monoclinic BiAsTe$_{3}$ (space group Cm, #8) / PET-OMat-S+D3(BJ) (machine-learned potential) / atomic volume: 31.2 Å3/atom